DFT results

Cs₃Li₂Br₅ (Cm) / GGA-PBEsol / calculated widest gap near the Fermi level: 4.300 eV / calculated gap between filled and empty levels: 4.300 eV
In₃Ga₂AsSb₄ (Imm2) / GGA-PBEsol (remark: without LO-TO splitting) / highest zone-center phonon frequency: 213 cm⁻¹
Ba₅Cr₅O₁₄ (P3̄m1) / r²SCAN (remark: not the ground state) / calculated widest gap near the Fermi level: 0.744 eV / calculated gap between filled and empty levels: 0.090 eV
BeHg₃Te₄ (P4̄3m) / GGA-PBEsol / calculated band gap: 0.17 eV